{"formula": "rhombohedral Cu6Se3SCl4", "sg": "R3", "xc": "PBEsol+U", "remark": "doubtful: it includes the strain energy of another functional's geometry", "enthalpy of mixing ΔH_mix from the I213 end members Cu3Se2Cl2 and Cu3S2Cl2 [meV per atom]": -0.882}